First-principles data

Q: What does GGA-PBEsol give for the (10-10) surface of trigonal Mg2MnPd3 in P-3m1 (t_film = 3.8 Å) (remark: not the ground state)?
A: The net spin moment is 0.8 Bohr magnetons per atom.

Q: What does r2SCAN+D3(BJ) give for a two-dimensional (2D) nanosheet of rhombohedral VTe2 in R3m (N = 4 layers)?
A: The net spin moment is 0.3 Bohr magnetons per atom.

Q: What does r²SCAN give for monoclinic Co2Pd2Ni5 in C2/m?
A: The net spin moment is 0.9 Bohr magnetons per atom.

Task: estimate the vdW-DF-cx result for the (110) surface of tetragonal FePt4Pd4 in I4/mmm (t_film = 11.6 Å).
Answer: net spin moment 0.6 Bohr magnetons per atom

Q: What does r2SCAN+rVV10 give for the (001) surface of triclinic CuCo2As2O8 in P-1 (t_film = 6.2 Å)?
A: The net spin moment is 0.5 Bohr magnetons per atom.

Q: What does PBEsol+SOC give for the (100) surface of tetragonal PrTeCl in P4/nmm (t_film = 4.4 Å)?
A: The net spin moment is 0.7 Bohr magnetons per atom.

Task: estimate the r²SCAN result for FePd4Ni7 in P2/m.
Answer: net spin moment 0.8 Bohr magnetons per atom

Task: estimate the GGA-PBEsol result for CdCl2-type CoCl2.
Answer: net spin moment 1.0 Bohr magnetons per atom

Q: What does GGA-PBEsol give for the (001) surface of cubic V4GaSe8 (t_film = 15.1 Å)?
A: The net spin moment is 0.4 Bohr magnetons per atom.

Task: estimate the HISS result for La3IrO7 in Cmcm.
Answer: net spin moment 0.2 Bohr magnetons per atom

Q: What does GGA-PBEsol give for DyCuOSe in P4/nmm (remark: not the ground state)?
A: The net spin moment is 1.2 Bohr magnetons per atom.

Q: What does GGA-PBEsol give for the (001) surface of B20 MnSi (t_film = 6.7 Å)?
A: The net spin moment is 0.8 Bohr magnetons per atom.

Task: estimate the HSE result for the (11-20) surface of trigonal CsFeGaF6 in P312 (t_film = 5.4 Å).
Answer: net spin moment 0.4 Bohr magnetons per atom

Q: What does PBEsol+U give for tetragonal SmMnSi in P4/nmm?
A: The net spin moment is 2.7 Bohr magnetons per atom.

Task: estimate the r²SCAN result for the (11-20) surface of rhombohedral Fe2Co3Ni2 in R3m (t_film = 3.7 Å).
Answer: net spin moment 1.9 Bohr magnetons per atom

Task: estimate the rVV10 result for monoclinic Hf2ZrV2Se10 in C2/m.
Answer: net spin moment 0.2 Bohr magnetons per atom